At the r²SCAN level, the (101) face of CaN3Zr2 [Pnma] shows a work function Φ of 1.5 eV.
According to r²SCAN, the (21-30) face of Cu2Pt3Sr [P6/mmm] has a work function Φ of 3.8 eV.
According to r²SCAN, PtRh5 [Cmmm] has a density of 14.05 g/cm³, a signed distance to the hull of all other phases (positive above) of 0 meV per atom, a cohesive energy (E_coh) of 5.50 eV per atom and a density of states at the Fermi level of 1.35 per eV per atom.
At the r²SCAN level, Nd5Te7 [C2/m] shows a modulus of rigidity (G) of 23 GPa and a Young's modulus of elasticity of 59 GPa.